Computed values

* Ti(CH$_3$)Cl$_3$ adsorbed on Al-terminated γ-TiAl(110) precovered with 8.8 Cl per nm², 1.37 nm² cell: rev-vdW-DF2 (remark: this method missed its lab check on clean surfaces; the surface itself rearranges; the layer rearranges into a lower form than its reference; an adsorbed state may be short-lived; the search may have missed a lower arrangement of the layer; may include a further rebuilding of the surface; the layer is metastable) adsorption energy (negative if bound) -0.44 eV
* GaMe3 adsorbed on hydroxylated tetragonal SrTiO3(001), SrO-ended, with 3.3 OH that bridge two Sr and 3.3 lattice OH per nm², coverage 0.83 per nm², intact: ωB97M-V//r²SCAN+rVV10 (remark: not checked against measurements; the real surface's reconstruction is left out; the surface is metastable, as it has a lower form; a bond of the surface opens) adsorption energy (negative if bound) -1.81 eV
* Si$_2$H$_6$ adsorbed on Ir(211) precovered with hexafluoroacetylacetonate at 1.6 per nm², 1.82 nm² cell, hfac: hexafluoroacetylacetonate: r²SCAN+rVV10//rev-vdW-DF2 (remark: the same calculation in rev-vdW-DF2 missed its lab check on clean surfaces; it may split as it lands) adsorption energy (negative if bound) -0.49 eV
* CHF$_3$ on unpassivated GaN(10$\bar{1}$0), coverage 1.01 per nm², intact: rev-vdW-DF2//r²SCAN+rVV10 (remark: not checked against measurements) adsorption energy (negative if bound) -0.42 eV
* CH$_3$CH(CH$_3$)OH on the (0001) surface of ruthenium precovered with 2.9 CH$_2$CHCH$_2$ species per nm², 1.02 nm² cell: RPBE//rev-vdW-DF2 (remark: the same calculation in rev-vdW-DF2 missed its lab check on clean surfaces) adsorption energy (negative if bound) 0.51 eV
* SiH$_2$I$_2$(ads) on C54-TiSi$_2$(111) (Si-term., 8.8 Br/nm² preadsorbed), 1.36 nm² cell: optB88-vdW//rev-vdW-DF2 (remark: the same calculation in rev-vdW-DF2 missed its lab check on clean surfaces; the surface itself rearranges; the layer rearranges into a lower form than its reference; the layer has a lower arrangement that the search missed; the search may have missed a lower arrangement of the layer; may include a further rebuilding of the surface; the layer is metastable) adsorption energy (negative if bound) -0.56 eV
* MeOH adsorbed on fluorinated α-Al2O3(1-102), with 8.2 terminal F and 8.2 bridging F per nm², coverage 0.82 per nm², intact: RPBE-D3//r²SCAN+rVV10 (remark: not checked against measurements; the surface is metastable, as it has a lower form; a bond of the surface opens) adsorption energy (negative if bound) -1.82 eV
* SiMe2(NMe2)2 adsorbed on hydroxylated wurtzite ZnO(0001), with 5.6 bridging OH per nm², coverage 0.92 per nm², intact: rev-vdW-DF2//r²SCAN+rVV10 (remark: not checked against measurements; the slab has an unscreened polarization field; a bond of the surface opens) adsorption energy (negative if bound) -0.99 eV
* MoCl$_5$* on hexagonal La$_2$O$_3$(0001) hydroxylated to 10.0 OH per nm², coverage 0.83 per nm², intact: r²SCAN+rVV10 (remark: not checked against measurements; one of several forms of this termination; the surface is metastable, as it has a lower form; a bond of the surface opens) adsorption energy (negative if bound) -4.52 eV
* atomic Cl adsorbed on Al-terminated Al$_3$Ta(110) precovered with 8.6 Cl per nm², 1.4 nm² cell: rev-vdW-DF2 (remark: this method missed its lab check on clean surfaces; the surface itself rearranges; an adsorbed state may be short-lived; the layer has a lower arrangement that the search missed; may include a further rebuilding of the surface) adsorption energy (negative if bound) -3.20 eV
* HMe-amd adsorbed on Al-terminated NiAl(100), HMe-amd: N,N'-dimethylacetamidine: rev-vdW-DF2 (remark: this method missed its lab check) adsorption energy (negative if bound) -3.20 eV, formation energy (against CH4(g), NH3(g) and H2(g)) 1.35 eV
* CH$_3$N(CH$_3$)CH$_2$C(CH$_3$)O adsorbed on θ-CuAl$_2$(101) (Al/Cu-terminated): r²SCAN+rVV10//rev-vdW-DF2 (remark: the same calculation in rev-vdW-DF2 missed its lab check) adsorption energy (negative if bound) -2.41 eV, formation energy (against CH4(g), H2O(g), NH3(g) and H2(g)) 3.70 eV